Calculated properties

r²SCAN gives rhombohedral bismuth scandate (space group R3c) a self-trapped hole level depth of 1.32 eV and a hole self-trapping energy of 0.554 eV.
derived from HSE06, and from the study of doping limits (r2SCAN+rVV10, against HSE06's band edges) predicts that monoclinic SnLi₂Se₃ (space group Cc) has an energy difference between the n-type and p-type doping limits of 1.75 eV.